a free-standing (101) film of 8 cation layers cut from polar orthorhombic (Pca21) ZrO2, polar axis c, at -3% biaxial strain, with 1 × (OH⁻ added on the positive face and H⁺ added on the negative face) per 35 Å² cell by r2SCAN+rVV10 (remark: not checked against measurements) → effective coordination number in cation layer 1 (counted from the polarization's positive face) 5.2, effective coordination number in cation layer 2 (counted from the polarization's positive face) 6.7, effective coordination number in cation layer 3 (counted from the polarization's positive face) 6.8, effective coordination number in cation layer 4 (counted from the polarization's positive face) 6.7, effective coordination number in cation layer 5 (counted from the polarization's positive face) 6.7, effective coordination number in cation layer 6 (counted from the polarization's positive face) 6.7